| Compound | Space group | System | Method | Remark | Result |
|---|---|---|---|---|---|
| monoclinic C5H4N2O2 | P21/m, monoclinic | - | HSE06+D3(BJ) | doubtful | hole mass (harmonic mean over directions) 6.685 m_e |
| tetragonal CuCd2AlTe4 | I-42m, tetragonal | - | DFT-PBEsol | - | hole mass (harmonic mean over directions) 0.187 m_e; shear modulus (Hill average) 18.70 GPa; Young's modulus (Hill average) 49.78 GPa; elastic constant C11 64.40 GPa; elastic constant C12 40.51 GPa |
| rhombohedral Mg4ZnS5 | R3m, rhombohedral | +0.75% uniaxial strain along [11-20] | DFT-r2SCAN | - | hole mass (harmonic mean over directions) 0.685 m_e; energy relative to the unstrained cell 0.236 meV/atom; uniaxial stress, positive in tension 0.487 GPa |
| monoclinic PbTeO3 (lead(II) tellurite) | P21/c, monoclinic | - | DFT-r2SCAN | - | hole mass (harmonic mean over directions) 1.423 m_e |
| rhombohedral LaYScAlO6 | R3, rhombohedral | -1.5% uniaxial strain along [11-20], other dimensions held | DFT-PBEsol | doubtful | hole mass (harmonic mean over directions) 1.804 m_e |
| monoclinic C2H4N2S2 | P21/c, monoclinic | - | rVV10 | doubtful | hole mass (harmonic mean over directions) 1.615 m_e |
| rhombohedral Rb2KCu3P2 | R-3m, rhombohedral | - | PBEsol+D3(BJ) | - | hole mass (harmonic mean over directions) 1.093 m_e |
| rhombohedral CaLi4As2 | R-3m, rhombohedral | - | LMBJ | - | hole mass (harmonic mean over directions) 0.426 m_e |
| CH3Br | P21/c | on the lattice of CH3Cl | PBEsol+D3(BJ) | doubtful | hole mass (harmonic mean over directions) 2.592 m_e |
| trigonal InSbSSe2 | P3m1, trigonal | -0.5% uniaxial strain along [11-20] | rev-vdW-DF2 | - | hole mass (harmonic mean over directions) 0.436 m_e; median energy of the optical transitions 2.862 eV; energy relative to the unstrained cell 0.123 meV/atom; uniaxial stress, positive in tension -0.288 GPa |
| Ba5Bi2OS | P4/mmm | - | SCAN | - | hole mass (harmonic mean over directions) 0.215 m_e |
| rhombohedral SnGe3Se2Te2 | R3m, rhombohedral | -0.75% uniaxial strain along [1-100] | rev-vdW-DF2 | doubtful | hole mass (harmonic mean over directions) 0.190 m_e |
| monoclinic Al2Ti2O7 | C2/c, monoclinic | at 3 GPa | DFT-PBEsol | doubtful | hole mass (harmonic mean over directions) 2.834 m_e |
| Ba2LaAcO4Br2 | Amm2 | - | r2SCAN+rVV10 | doubtful | hole mass (harmonic mean over directions) 1.972 m_e |
| MgZnO2 | P3m1 | +1.5% uniaxial strain along [11-20] | LDA+U | doubtful | hole mass (harmonic mean over directions) 0.850 m_e |
| rhombohedral AlGa3O6 | R3, rhombohedral | +3% biaxial strain in the (0001) plane | GLLB-SC | - | hole mass (harmonic mean over directions) 1.770 m_e |